otherwise H-covered Si(110), band of the rock of SiH3 bonded to Si (mixed with the motion of the slab's own bonds; 2 modes per cell) at the reacting site after the step SiH3Cl(g) → SiH3* + Cl* (at two bonded surface atoms (bare Si and bare Si)), 1.3 nm² cell by PBEsol (remark: not checked against measurements; the product may have lower forms) -> infrared intensity (per cell, field normal to the surface) 7.1 km/mol